| formula | case | functional | remark | isotropic ²⁷Al hyperfine coupling a [MHz] | axial ²⁷Al hyperfine coupling b (A∥ = a + 2b) [MHz] |
|---|---|---|---|---|---|
| wurtzite AlN | (O<sub>N</sub> + O<sub>N</sub>) complex, charge -1, spin 1/2, about C1 symmetry, nucleus: Al with 4 N at 1.85 to 1.90 Å, 5.32 Å from the atom with the most spin | PBEsol on HSE06 geometries | this charge is never the stable one; the isotropic part lacks core polarization | 35.7 | 1.27 |
| theta-Al<sub>2</sub>O<sub>3</sub> | (Hf<sub>Al</sub> + H<sub>i</sub>) complex, charge -1, spin 1/2, on the Al site with 6 O at a mean 1.93 Å, about Cs symmetry, nucleus: Al with 4 O at 1.77 to 1.86 Å, 2.88 Å from the atom with the most spin | PBEsol on HSE06 geometries | the isotropic part lacks core polarization | 217 | 15.5 |